Simulation summary

formula & symmetry & case & method & result & experiment \\
\hline
Ti2BC & Cmcm & - & r²SCAN & heat of formation -0.9 eV per atom & - \\
Th2Ta3Si4 & P21/c & - & r²SCAN & electrical resistivity at 300 K 44 μΩ-cm & - \\
K3Tl(TeO3)2 & P-3 & - & r²SCAN & ρ 4.55 g/cm³; ΔE vs. competing phases 24 meV/atom; crystal binding energy relative to isolated atoms 3.64 eV per atom & - \\
α-PbO2-type SnO2 & Pbcn & - & r²SCAN & phononic thermal conductivity κ_ph parallel to the crystallographic a axis at room temperature from the BTE at the r2SCAN level 26.93 W m-1 K-1; phonon thermal conductivity along b at room temperature from r²SCAN Boltzmann transport calculations 24.56 W m-1 K-1; lattice contribution to the c-axis thermal conductivity at room temperature from Boltzmann transport theory at the r2SCAN level 31.05 W m-1 K-1; phonon MFP at 50% of cumulative κ_L at room temperature from the Boltzmann transport equation with r2SCAN 93.8 nm; isotopically pure average lattice thermal conductivity at room temperature (r2SCAN, BTE) 28.58 W m-1 K-1; four-phonon scattering rate of heat-carrying phonons normalized to their total rate at room temperature (Boltzmann equation, r2SCAN functional) 2.4 % & SnO2 (rutile, P42/mnm): thermal conductivity = 55 W/(m K) (in the basal plane); SnO2 (tetragonal, P42/mnm): thermal conductivity = 51.4 W/(m K) (single crystal, along c, 298 K, laser flash) \\
Mg2TiO4 & P4122 & - & r²SCAN+U & magnetization M 0.0 μ_B/atom & - \\
HfZrRu2 & Fm-3m & - & r²SCAN with the coupling to phonons & r2SCAN Sommerfeld coefficient 2.17 mJ/(mol K²) & - \\
CuBe2GaSe4 & I-4 & temperature: 300 & r²SCAN & largest eigenvalue of κ_lat (r2SCAN, phonon BTE, T = 300 K) 14.84 W m-1 K-1; isotopically pure average lattice thermal conductivity at room temperature (r2SCAN, BTE) 15.05 W m-1 K-1; four-phonon scattering rate of heat-carrying phonons normalized to their total rate at room temperature (Boltzmann equation, r2SCAN functional) 8.1 %; phonon MFP at 50% of cumulative κ_L at room temperature from the Boltzmann transport equation with r2SCAN 255.0 nm; phononic thermal conductivity κ_ph parallel to the crystallographic a axis at room temperature from the BTE at the r2SCAN level 14.84 W m-1 K-1; phonon thermal conductivity along b at room temperature from r²SCAN Boltzmann transport calculations 14.84 W m-1 K-1 & - \\
scheelite-type sodium technetate(VII) & I41/a & - & r²SCAN & heat of formation -1.8 eV per atom & - \\
NaGeSbTe3 & P3m1 & - & r²SCAN+rVV10 & magnetization M 0.0 μ_B/atom & - \\
Ba3Nb2O8 & R-3 & - & r²SCAN & ρ 5.31 g/cm³; crystal binding energy relative to isolated atoms 6.37 eV per atom & - \\
Pd4Au3Ga & I4/mmm & - & Meep, on r²SCAN & 365 nm extinction ratio as a wire-grid polarizer 21.2 dB; wire-grid polarizer transmittance at 365 nm 64 % & - \\
Ag5Zn4In & P4/mmm & - & r²SCAN & V/N 16 Å³/atom & - \\